Simulation summary

DFT-r2SCAN run on a-InGaZnO₄ (cooling rate 270 K/ps), O atom (bonded to 2 In and 1 Zn; 2.98 Å from the defect) at an O vacancy holding one H (charge -1; as H on metal; the missing O was bonded to 1 In and 3 Zn; nearest metals In at 1.6 Å, In at 1.8 Å, Zn at 2.0 Å, Zn at 3.6 Å and In at 3.9 Å) (remark: not checked against measurements; a learned potential made the glass; metals trap two of the electrons, and in HSE06 such forms are almost never as stable as charge +1; includes a lasting rearrangement of the glass; without the cell's charged background, about 0.2 eV higher per unit of positive charge; with the core hole its sign may differ) finished: initial-state O 1s core-level shift (CLS) from the mean O binding energy in the defect-free film = -0.35 eV, O 1s BE shift (initial state only, same atom, defective minus pristine) = -0.02 eV